Compound & Case & Theory & Result \\
\hline
one Ne atom on free-standing graphene with a trivacancy & at the transition state for passing through & r2SCAN+rVV10 & sheet deformation energy 0.76 eV \\
Cs adatom on a free-standing 1T-PtSe$_2$ monolayer with a nearest-neighbour Se divacancy across the layer, one vacancy in the top and one in the bottom face & at the transition state for crossing the sheet & r2SCAN+rVV10 & deformation energy of the sheet 3.95 eV \\
one V atom on a free-standing 1H-WSe$_2$ monolayer with an Se tetravacancy, two adjacent sites vacant in both the top and bottom faces & at the transition state for crossing the sheet & r2SCAN+rVV10 & deformation energy of the sheet 2.05 eV \\
single Ca atom on free-standing monolayer 1H-MoTe$_2$ with one Te of the top layer substituted by O & at the transition state for crossing the sheet & r2SCAN+rVV10 & deformation energy of the sheet 4.71 eV \\